DFT results

Formula	Symmetry	Theory	Remark	Result
AuBrCa2O2	R-3m, #166	r²SCAN	doubtful	hole mass (harmonic mean over directions) 7.329 m_e
Be2GeP4Sn	I-4, #82	PBEsol	-	bulk modulus 83 GPa